{"formula": "LiRb₂PS₄", "sg": "Fddd, No. 70", "xc": "r2SCAN+SOC", "energy separation of the spin-split valence bands [meV]": 0.00, "spin-splitting coefficient αVB [eV Å]": 0.00, "conduction-band spin splitting [meV]": 0.00, "conduction-band spin-splitting coefficient α [eV Å]": 0.00}
{"formula": "Ge(SeO3)2", "sg": "P21/c", "xc": "r2SCAN+SOC", "energy separation of the spin-split valence bands [meV]": 0.00, "spin-splitting coefficient αVB [eV Å]": 0.00, "conduction-band spin splitting [meV]": 0.00, "conduction-band spin-splitting coefficient α [eV Å]": 0.00}
{"formula": "Sc₂Cs₂TeSe₃", "sg": "P3m1, No. 156", "xc": "r2SCAN+SOC", "energy separation of the spin-split valence bands [meV]": 0.00, "conduction-band spin splitting [meV]": 0.00}
{"formula": "RbMgH2F", "sg": "P4/mmm", "xc": "r2SCAN+SOC", "energy separation of the spin-split valence bands [meV]": 0.00, "spin-splitting coefficient αVB [eV Å]": 0.00, "conduction-band spin splitting [meV]": 0.00, "conduction-band spin-splitting coefficient α [eV Å]": 0.00}